Computed values

Na2Pt3Se4 (Fmmm); GGA-PBEsol; average volume per atom: 23 A^3/atom